DFT results

cubic WSTe (F-43m, No. 216), As on the S site, 1 in 16
functional: DFT-HSE06
remark: doubtful: the cells may differ in a second way, such as a distortion that only some of them made, so their differences needn't come from the stated change
substitution energy: 0.7 eV

orthorhombic YRuRh2C (Cmmm, No. 65), Ir on the Rh site, 1 in 12
functional: DFT-r2SCAN
substitution energy: 0.2 eV

antiperovskite rubidium auride oxide (Pm-3m, No. 221), Se on the O site, 1 in 7
functional: DFT-HSE06
substitution energy: 0.1 eV

hexagonal Rh2Al5 (P63/mmc, No. 194), Ge on the Al site (next to 6 Al and 6 Rh), 1 in 20
functional: MACE-MPA-0 (machine-learned potential)
substitution energy: 1.1 eV

CoNi2Sn4 (R-3m), Fe substituting for Ni, 1 in 8
functional: DFT-HSE06
remark: doubtful
substitution energy: -2.0 eV

L12 TiPt3, As on the Pt site, 1 in 24
functional: optB86b-vdW
remark: doubtful: it includes the strain energy of another functional's geometry
substitution energy: 2.4 eV

Hg7STe6 (I-4m2), Cu substituting for Hg (site 4 of 4), 1 in 14
functional: DFT-r2SCAN
substitution energy: 0.4 eV

orthorhombic B3P2As (Pmm2, No. 25), Ge on the B site (site 2 of 4), 1 in 12
functional: DFT-r2SCAN
substitution energy: 2.9 eV

tetragonal Rb2KMnF6 (I4/m, No. 87), O on the F site (4-fold site), 1 in 18
functional: DFT-r2SCAN
substitution energy: 2.2 eV

trigonal TaNbMo2C2 (P3m1, No. 156), W on the Ta site, 1 in 4
functional: optB88-vdW
remark: doubtful: it includes the strain energy of another functional's geometry
substitution energy: 1.0 eV

cubic ScHfRhZn (F-43m, No. 216), Ag on the Rh site, 1 in 8
functional: DFT-r2SCAN
substitution energy: 1.8 eV

cubic K3TeH (Pm-3m, No. 221), S on the Te site, 1 in 8
functional: DFT (LDA)
remark: doubtful: it includes the strain energy of another functional's geometry
substitution energy: 0.2 eV

Cu2SnTe3 (Imm2), Pb substituting for Cu, 1 in 10
functional: vdW-DF2
remark: doubtful: it includes the strain energy of another functional's geometry
substitution energy: 0.5 eV

elpasolite Cs2NaTbCl6, Br on the Cl site, 1 in 18
functional: MACE-MPA-0 (machine-learned potential)
substitution energy: 0.5 eV

MgPbBr4 (P2/m), Sb substituting for Pb, 1 in 4
functional: DFT (LDA)
remark: doubtful: it includes the strain energy of another functional's geometry
substitution energy: 2.2 eV

orthorhombic ZrNbO4F (P2221, No. 17), N on the O site (next to 1 Nb), 1 in 16
functional: DFT-r2SCAN
substitution energy: 5.3 eV